Q: What does r2SCAN+rVV10 with HSE06 band edges give for hexagonal BN(0001) on cubic YNiBi(110)?
A: The VBO (BN − YNiBi) is -3.69 eV and the CBO (BN − YNiBi) is 1.60 eV.

Task: estimate the r2SCAN+rVV10 with HSE06 band edges result for cubic YB₆(111) on top of tetragonal AgAlS₂(103) (remark: this method failed a lab check: a barrier's change between two metals on one substrate).
Answer: ΦBn 1.19 eV and ΦBp 2.01 eV

Task: estimate the r2SCAN result for Zr₄MnCu (P4/mmm).
Answer: magnetization M 0.58 Bohr magnetons per atom

Q: What does r2SCAN give for the Al host with Hg solute at T = 650 K?
A: The GB segregation free energy is -0.409 eV, the ΔE_seg (deepest site) is -0.595 eV and the volume change per solute atom is 7.31 Å³.

Task: estimate the r2SCAN+rVV10 result for monoclinic SrSiO₃(100) on antifluorite K₂S(110), coincidence cell 2.
Answer: work of separation W_sep 0.831 J/m2, smallest cross-interface atomic separation 2.55 angstrom and interfacial dipole -0.457 eV

Q: What does r2SCAN give for TaAl₂ (I4₁/amd)?
A: The minimal coincident interface area (MCIA) with ZnO(0001) at 2% tolerance is 127 Å² and the ε_misfit on ZnO(0001) (best simple lattice match) is 21.3 %.

Task: estimate the r2SCAN+rVV10 with HSE06 band edges result for cubic Ir(111) on top of orthorhombic Al₂TiO₅(010) (remark: this method failed a lab check: a barrier's change between two metals on one substrate).
Answer: ΦBn 1.28 eV and ΦBp 3.45 eV

Task: estimate the r2SCAN+rVV10 with HSE06 band edges result for the wurtzite-type ZnO(10−10)/Ir(111) interface.
Answer: ΦBn 0.559 eV
As measured, Ir on ZnO has a Schottky barrier for electrons of 0.64 eV ((000-1) face, low-defect crystal, remote oxygen plasma, air-exposed, ideality factor 1.36, I-V).

Q: What does r2SCAN+rVV10 give for hexagonal MoSe₂(0001) on cubic BaSnO₃(100)?
A: The work of separation W_sep is 0.542 J/m2, the smallest cross-interface atomic separation is 2.96 angstrom and the interfacial dipole is -0.469 eV.

Task: estimate the r2SCAN+rVV10 with HSE06 band edges result for orthorhombic LaGaO₃(100) on tetragonal BaTiO₃(110).
Answer: VBO (LaGaO₃ − BaTiO₃) -0.352 eV and CBO (LaGaO₃ − BaTiO₃) 1.87 eV

Task: estimate the r2SCAN+rVV10 with HSE06 band edges result for the ZrO₂(110) (polar orthorhombic hafnia type)/Pt₃Sn(111) interface.
Answer: ΦBn 2.70 eV

Q: What does r2SCAN give for the amorphous Al₀.₇Ta₀.₃O₁.₈/4H-SiC insulator-semiconductor interface (remark: a learned potential made the glass)?
A: The gate dielectric density is 4.62 g/cc and the optical dielectric constant of the insulator is 3.04.

Q: What does r2SCAN+rVV10 with HSE06 band edges give for the Ti(10-11)/1L-PtSe₂ contact (remark: the sheet didn't stay whole; this method failed a lab check: a barrier's change between two contacts, against spectra)?
A: The ΦBn is 1.67 eV and the ΦBp is 0.0684 eV.

Q: What does r2SCAN+rVV10 give for I41/amd TbPO4(110) on I4/mmm SnF4(001)?
A: The work of separation W_sep is 0.584 J/m2, the smallest cross-interface atomic separation is 2.10 angstrom and the interfacial dipole is -1.38 eV.

Task: estimate the r2SCAN+rVV10 result for hexagonal Ru(0001) on cubic antiperovskite Ca₃PN(110).
Answer: smallest cross-interface atomic separation 2.76 angstrom and interfacial dipole 2.93 eV

Task: estimate the r2SCAN+rVV10 with HSE06 band edges result for cubic PbSe(100) on B1 MgO(100).
Answer: VBO (PbSe − MgO) 1.88 eV and CBO (PbSe − MgO) -4.50 eV

Q: What does a dielectric-dependent hybrid with spin–orbit coupling give for the interface of Na₀.₅Ag₀.₅TaO₃ with KTaO₃ on a (001) K₀.₅Ag₀.₅TaO₃ substrate (remark: this method failed a lab check: barrier for electrons)?
A: The CBO (KTaO₃ − Na₀.₅Ag₀.₅TaO₃) is -0.320 eV.

Q: What does HSE06 with r2SCAN's spin-orbit shift give for monolayer Mo₀.₇₅W₀.₂₅S₂ stacked on monolayer PtTeSe?
A: The theoretical bandgap of PtTeSe is 1.13 eV and the theoretical bandgap of Mo₀.₇₅W₀.₂₅S₂ is 2.06 eV.

Task: estimate the HSE06 with spin–orbit coupling result for the interface of In₀.₈₇₅Al₀.₀₆₂₅Ga₀.₀₆₂₅As with InAs₀.₃₁₂₅P₀.₆₈₇₅ on a (001) InP substrate.
Answer: CBO (InAs₀.₃₁₂₅P₀.₆₈₇₅ − In₀.₈₇₅Al₀.₀₆₂₅Ga₀.₀₆₂₅As) 0.229 eV, VBO (In₀.₈₇₅Al₀.₀₆₂₅Ga₀.₀₆₂₅As − InAs₀.₃₁₂₅P₀.₆₈₇₅) 0.307 eV, theoretical bandgap of In₀.₈₇₅Al₀.₀₆₂₅Ga₀.₀₆₂₅As 0.483 eV and theoretical bandgap of InAs₀.₃₁₂₅P₀.₆₈₇₅ 1.02 eV

Task: estimate the HSE06 with spin-orbit coupling where it matters, at 300 K result for MgZn2S3 (Cmc21).
Answer: n-type DOS effective mass md* at the HSE06 level 0.23 m_e

Task: estimate the r2SCAN+rVV10 result for orthorhombic AlInN₂(010) [wurtzite (10-10)] on monoclinic YTaO₄(001).
Answer: work of separation W_sep 1.52 J/m2, smallest cross-interface atomic separation 2.14 angstrom and interfacial dipole -0.257 eV

Q: What does r2SCAN+rVV10 give for tetragonal Pb₂ZrTiO₆(110) [perovskite (100)] on cubic LaN(100)?
A: The work of separation W_sep is 1.80 J/m2, the smallest cross-interface atomic separation is 1.83 angstrom and the interfacial dipole is 1.08 eV.

Task: estimate the r2SCAN+rVV10 result for Fm-3m Al(110) on C2/c YNbO4(010), fit 2 (remark: this method failed a lab check: work of separation).
Answer: work of separation W_sep 0.710 J/m2

Q: What does HSE06 give for Ca₄As₂O (I-42d) (carriers: holes)?
A: The smallest principal hole effective mass (HSE06) is 0.42 m_e, the mh* in the heaviest direction (HSE06) is 6.30 m_e, the assured valence-band density of states effective mass at the HSE06 level is 1.75 m_e, the valence band complexity factor Nv*K* from HSE06 is 2.5, the assured Nv*K* for holes (HSE06) is 2.3 and the smallest HSE06-calculated vertical energy distance from the hole band to the next band near the VB edge is 0.00 eV.